{"formula": "trigonal PbGe7", "sg": "P3m1, #156", "xc": "DFT-HSE06", "density of states within about 0.2 eV of the Fermi level [states/eV per atom]": 0.083}
{"formula": "orthorhombic Mo3AlGa2Sb3", "sg": "Fmm2, #42", "case": "(100) biaxial strain, ε = -0.8%", "xc": "DFT-HSE06", "density of states within about 0.2 eV of the Fermi level [states/eV per atom]": 0.053, "energy relative to the unstrained cell [meV/atom]": 2.745, "mean in-plane stress, positive in tension [GPa]": -3.301}
{"formula": "Nb3SeS5", "sg": "R3", "xc": "DFT-r2SCAN", "density of states within about 0.2 eV of the Fermi level [states/eV per atom]": 0.603}
{"formula": "cubic Mo6PtRh", "sg": "Pm-3, #200", "xc": "DFT-HSE06", "remark": "doubtful", "density of states within about 0.2 eV of the Fermi level [states/eV per atom]": 0.601}